## subsurface interstitial Cl under the Ru(10-10) surface, 1.4 Cl atoms/nm², most stable site 2.15 to 4.3 Å deep
RPBE on rescaled rev-vdW-DF2 geometries results
remark: the same calculation in rev-vdW-DF2 missed its lab check on pure metals; metastable, as a structure with a displaced host atom lies over 1 eV lower
absorption energy (Cl taken from gaseous HCl minus ½ H2, negative if exothermic): 7.53 eV
energy relative to Cl on the surface: 8.78 eV